Calculations on a thin (100)-oriented layer of chromium diphosphide (thickness ≈ 7 Å, W substituted for the outermost Cr) with DFT-LDA yield an electron work function of 4.8 eV.
With GGA-PBEsol, we obtain for the orthorhombic TaRuSi(010) surface (Pnma) (3.8 Å thin film) an electron work function of 4.7 eV.
With r2SCAN+D3(BJ)-ATM, we obtain for the tetragonal HfGeSe(100) surface (P4/nmm) (14.7 Å thin film) (remark: doubtful) an electron work function of 4.4 eV.
With DFT-LDA, we obtain for the hexagonal Sc4InBiN2(11-20) surface (P-6m2) (8.2 Å thin film) an electron work function of 3.6 eV.